Calculated properties

Crystal & System & Functional & Remark & Result \\
\hline
methylated a-SiO$_{2}$ slab modeling SiOCH, bearing 2.8 Si-CH$_{3}$ groups and 1.4 OH groups per nm² & reaction [C7H18NO2Si]* + Ru(tmm)(CO)3 → [C7H18NO2Si]Ru(tmm)(CO)2* + CO (Ru(tmm)(CO)3 = tricarbonyl(trimethylenemethane)ruthenium) at a full inhibitor layer of (3-aminopropyl)triethoxysilane (bound by APTES + H* → SiC7H18NO2* + C2H6O; 0.7 per nm²), 1.45 nm² cell & r²SCAN+rVV10 & not checked against measurements; one patch of a glass that a learned potential made; the slab may have a lower form & E(adsorbed products) − E(separated reactants) 0.26 eV; energy of the separated products relative to the separated reactants 0.45 eV \\
bare cubic TaN(100), distorted & reaction Hf(NMe2)4 → C8H23HfN4* + H* (by C-H scission, with the H going to the surface's N; Hf(NMe2)4 = tetrakis(dimethylamido)hafnium), 1.54 nm² cell & r²SCAN+rVV10 & the ideal slab's distortion is peculiar to this cell & d$_{TS}$(H–N) of the bond formed in the reaction 1.23 Å; C–H separation at the saddle point for the bond that breaks 1.51 Å; lower bound on the imaginary frequency of the transition state 1110 cm^-1 \\
amorphous HfO$_{2}$ with 6.7 OH/nm² & reaction C6H4N3* + H* → benzotriazole at a full inhibitor layer of benzotriazole (bound by benzotriazole + OH* → C6H4N3* + H2O; 4.2 per nm²), 1.19 nm² cell & r²SCAN+rVV10 & this method missed its lab check on layers' densities and losses; one patch of a glass that a learned potential made & activation barrier 0.40 eV; energy change of reaction, with the products still adsorbed 0.14 eV; ΔE$_{r}$ (gaseous product desorbed) 1.17 eV; by-product desorption energy 1.03 eV \\
clean W(110) surface & reaction Hf(NMe2)4 → C8H23HfN4* + H* (by C-H scission; Hf(NMe2)4 = tetrakis(dimethylamido)hafnium) at a full inhibitor layer of acetone (bound by acetone → C3H5O* + ½ H2; 4.7 per nm²), less one molecule per cell,, 1.48 nm² cell, gas at 10 Pa & transition-state theory on r²SCAN+rVV10 & not checked against measurements; assumes that the H is carried off; with estimated vibrations & log10 of the net rate per site in s⁻¹ at 150 °C, ignoring competing reactions -3.5; log10 of the net rate per site in s⁻¹ at 250 °C, ignoring competing reactions -4.1; log10 of the net rate per site in s⁻¹ at 350 °C, ignoring competing reactions -4.5 \\
clean Ru(0001) surface & reaction C7H18NSi* + H2 → SiMe3(NEt2) + H* at a full inhibitor layer of (diethylamino)trimethylsilane (bound by SiMe3(NEt2) → SiC7H18N* + ½ H2; 1.9 per nm²), 1.57 nm² cell & optB88-vdW//r²SCAN+rVV10 & r2SCAN+rVV10 missed its lab check on layers' densities and losses & E(adsorbed products) − E(separated reactants) -0.47 eV \\
clean TiN(100) & tricarbonyl(trimethylenemethane)ruthenium adsorbed on a full inhibitor layer of diethyl sulfide (bound by Et2S → C2H5S* + C2H5*; 2.2 per nm²), less one molecule per cell,, 1.78 nm² cell, gas at 10 Pa & transition-state theory on optB88-vdW//r²SCAN+rVV10 & not checked against measurements; with estimated vibrations & log10(equilibrium coverage) of the molecularly adsorbed species at 250 °C, as a fraction of sites and with reactions neglected -3.9 \\
amorphous Ta$_{2}$O$_{5}$ with 4.7 OH per nm², carrying the product of O-H* + MoO$_{2}$Br$_{2}$ → O-MoO$_{2}$Br* + HBr & H2 adsorbed, 1.27 nm² cell, gas at 10 Pa & transition-state theory on ωB97M-V//r²SCAN+rVV10 & not checked against measurements; one patch of a glass that a learned potential made; the precursor's own reaction is doubtful; the reference surface relaxed to a lower form; the slab has a lower form & log10(equilibrium coverage) of the molecularly adsorbed species at 250 °C, as a fraction of sites and with reactions neglected -6.9 \\
clean Co(0001) surface & reaction [C5H14NSi]* + CoCp(CO)2 → C5H5* + [C5H14NSi]Co(CO)2* (CoCp(CO)2 = dicarbonyl(cyclopentadienyl)cobalt) at a full inhibitor layer of (dimethylamino)trimethylsilane (bound by SiMe3(NMe2) → SiC5H14N* + ½ H2; 2.0 per nm²), less one molecule per cell,, 1.47 nm² cell, gas at 10 Pa & transition-state theory on rev-vdW-DF2//r²SCAN+rVV10 & not checked against measurements; from a constrained structure, not a true saddle; with estimated vibrations & log10 of the net rate per site in s⁻¹ at 150 °C, ignoring competing reactions -18.1; log10 of the net rate per site in s⁻¹ at 250 °C, ignoring competing reactions -12.1; log10 of the net rate per site in s⁻¹ at 350 °C, ignoring competing reactions -8.1 \\